[anisotropic Eliashberg theory in r2SCAN] hexagonal YScB4 [P6/mmm]: superconducting temperature by anisotropic Eliashberg theory in r2SCAN = 0.6 K